Computed values

According to DFT (LDA), MnFeCoNi in #119 (at 3 GPa) has an orbital magnetic moment μ_L of the most magnetic species of 0.039 Bohr magnetons.

According to DFT-PBEsol, Co3Ga in #221 (-2% biaxial strain in the (001) plane) has an orbital magnetic moment μ_L of the most magnetic species of 0.082 Bohr magnetons, an energy relative to the unstrained structure of 3.398 meV per atom and a direction-averaged in-plane stress σ_ip (positive for tension) of -2.763 GPa.